Calculated properties

Li2ThP2 (P-3m1, trigonal) by r2SCAN+rVV10 => net spin moment 0.00 μB/atom
RbMgAlF6 (Imma) by r2SCAN => net spin moment 0.00 μB/atom
AcTe2S (Cmcm, orthorhombic) by rev-vdW-DF2 => net spin moment 0.00 μB/atom
Sr2OTe (I-42d, tetragonal) by HSE06 => net spin moment 0.00 μB/atom
NiHf2Te4 (Pm, monoclinic) by r2SCAN+rVV10 => net spin moment 0.00 μB/atom
PdAl2 (Fm-3m, cubic) by r2SCAN => net spin moment 0.00 μB/atom
NaCu4As2 (P-3m1) by r2SCAN => net spin moment 0.00 μB/atom
LaPrN2 (P3m1, trigonal) by r2SCAN (remark: 4f moments left out) => net spin moment 0.00 μB/atom